First-principles data

GGA-PBEsol predicts that a neutral Cu interstitial in SnGeSi14 in P-42m (32-atom cell, from the pure elements) has a ΔE_f of 1.2 eV.
GGA-PBE predicts that the point defect In(Ga)^{×} in rhombohedral InGaO3 in R-3 (40-site supercell, all Δμ = 0 relative to the elemental phases) has a ΔE_f of 0.9 eV.
PBE+D3(BJ) gives the point defect H(i)^{×} in gray As (32-site supercell, all Δμ = 0 relative to the elemental phases) a ΔE_f of 1.1 eV.
GGA-PBE gives a neutral O interstitial in LaPd2Ge2 in I4/mmm (25-atom cell, from the pure elements) a ΔE_f of -1.9 eV.
DFT-LDA predicts that the point defect V(N)^{×} in FeOCl-type ZrNBr (24-site supercell, all Δμ = 0 relative to the elemental phases) (remark: doubtful: it includes the strain energy of another functional's geometry) has a ΔE_f of 4.3 eV.
GGA-PBE predicts that the point defect V(S)^{×} (site 1 of 3) in monoclinic Al2S3 in Cc (S-rich environment, 30 atoms per supercell) has a ΔE_f of 2.7 eV.
GGA-PBEsol predicts that a neutral N vacancy (next to 6 Sc) in Sc3AlN4 in P4/mmm (32-atom cell, from the pure elements) has a ΔE_f of 4.0 eV.
AM05 predicts that a neutral O vacancy in wurtzite ZnO in P63mc (36-atom cell, Zn-rich) (remark: doubtful: it includes the strain energy of another functional's geometry) has a ΔE_f of 1.5 eV.
r2SCAN+D3(BJ)-ATM gives the point defect V(Si)^{×} (next to 4 Ge) in trigonal Si2CGe in P3m1 (32-site supercell, all Δμ = 0 relative to the elemental phases) (remark: doubtful) a ΔE_f of -0.9 eV.
GGA-PBEsol predicts that the point defect V(Al)^{×} in AlN (Al-rich environment, 36 atoms per supercell) has a ΔE_f of 9.6 eV.
PET-OMat-S (machine-learned potential) gives a neutral Mg vacancy (site 1 of 3) in Mg2ZnO3 in Pmmm (48-atom cell, from the pure elements) a ΔE_f of 7.2 eV.
GGA-PBEsol predicts that the point defect V(N)^{×} in chalcopyrite MgSiN2 (32-site supercell, all Δμ = 0 relative to the elemental phases) has a ΔE_f of 5.5 eV.
DFT-LDA gives a neutral In-on-Sc antisite (site 3 of 3) in Sc6InN7 in C2/m (28-atom cell, from the pure elements) (remark: doubtful: it includes the strain energy of another functional's geometry) a ΔE_f of 5.0 eV.
GGA-PBEsol predicts that the point defect Ga(Li)^{×} in NaTl-type LiGa (Li-rich environment, 32 atoms per supercell) has a ΔE_f of 1.7 eV.
GGA-PBE predicts that a neutral C vacancy (site 3 of 3) in Zr4WC5 in R-3m (30-atom cell, from the pure elements) has a ΔE_f of -0.4 eV.
GGA-PBE predicts that the point defect V(P)^{×} in orthorhombic Al3N2P in Imm2 (30-site supercell, all Δμ = 0 relative to the elemental phases) has a ΔE_f of 2.1 eV.
r2SCAN+D3(BJ) predicts that the point defect V(Ti)^{×} in hexagonal TiTaSi2 in P-6m2 (36-site supercell, all Δμ = 0 relative to the elemental phases) (remark: doubtful: it includes the strain energy of another functional's geometry) has a ΔE_f of 3.3 eV.
GGA-PBE gives a neutral Sn vacancy in ScLiSn in F-43m (24-atom cell, from the pure elements) a ΔE_f of 3.4 eV.
GGA-PBEsol predicts that the point defect V(O)^{×} in O3-type NaCoO2 (28-site supercell, all Δμ = 0 relative to the elemental phases) has a ΔE_f of 3.6 eV.
GGA-PBE predicts that the point defect Cd(i)^{×} in monoclinic CdBiO2Br in P21/m (30-site supercell, all Δμ = 0 relative to the elemental phases) (remark: doubtful: it includes the strain energy of another functional's geometry) has a ΔE_f of 2.3 eV.
GGA-PBEsol predicts that the point defect N(P)^{×} in cubic Al4N3P in P-43m (64-site supercell, all Δμ = 0 relative to the elemental phases) has a ΔE_f of -3.3 eV.
TPSS predicts that a neutral He interstitial in Si6Ge5C in Cm (36-atom cell, from the pure elements) (remark: doubtful: it includes the strain energy of another functional's geometry) has a ΔE_f of 1.2 eV.
PET-MAD-S 1.6 (machine-learned potential) predicts that the point defect V(Pt)^{×} (next to 4 Cu and 8 Pt) in tetragonal CuPt in P4/mmm (Pt-rich environment, 24 atoms per supercell) has a ΔE_f of 1.1 eV.
r²SCAN predicts that the point defect In(Ga)^{×} (site 2 of 3) in monoclinic ordered In0.5Ga1.5O3 in Cm (30-site supercell, all Δμ = 0 relative to the elemental phases) has a ΔE_f of 1.4 eV.